DFT results

HSE06 on r²SCAN geometries gives a Ga atom (bonded to 4 O; to 5 O without the defect; 3.87 Å from the defect) at an O vacancy holding one H (charge -1; as H on metal; the missing O was bonded to 2 Ga and 1 Zn; nearest metals Ga at 1.6 Å, Ga at 1.7 Å, Zn at 2.1 Å, Zn at 2.6 Å and Zn at 3.5 Å) in a-GaZnO (Ga:Zn = 1:2) (remark: such values missed their lab check; a learned potential made the glass; metals trap two of the electrons, and in HSE06 such forms are almost never as stable as charge +1) a ⁷¹Ga quadrupole coupling constant (C_Q) of 28.4 MHz. rev-vdW-DF2//r²SCAN+rVV10 gives the removal of one surface atom as H2O(g) on initially bare ZrO2(-111) (monoclinic phase) + 6.8 HF/nm² adsorbed (periodic surface cell, 1.33 nm² in area) (remark: not checked against measurements; a rebuilt layer, which a real surface needn't reach; an upper bound) an energy cost of removal at the easiest site found, with any ligands abstracted from the surface of 1.32 eV. RPBE predicts that MeSH adsorbed on bare CoSi2(111), ending in a Si-Co-Si trilayer (adsorbed as the whole molecule, 0.91 per square nanometre) (remark: not checked against measurements) has an adsorption energy (negative if bound) of -0.32 eV. HSE06 hybrid DFT gives substitutional N at the O site in a-InGaZnO with In:Ga:Zn = 1:1:2 (site: O, original neighbors: Zn 1.93 Å, Zn 2.01 Å, In 2.08 Å, Zn 2.11 Å) (remark: a learned potential made the glass; not checked against measurements, and a related check on crystals missed; the RPA puts such levels lower in energy; one site in one model) a trap depth Ec − Et (+/-) of 0.68 eV.